First-principles data

DFT-PBEsol run on monoclinic GaNbO4 (gallium orthoniobate) in C2/m, (110) slab, thickness t = 7.2 Å finished: average nearest-neighbor distance = 1.837 Å, geometric slab thickness excluding atomic radii = 6.399 Å, minimum atomic pair distance r_min = 1.788 Å
DFT-PBEsol run on PdIr in R-3m, (10-11) surface, 9.4 Å film finished: average nearest-neighbor distance = 2.645 Å, geometric slab thickness excluding atomic radii = 8.757 Å, minimum atomic pair distance r_min = 2.592 Å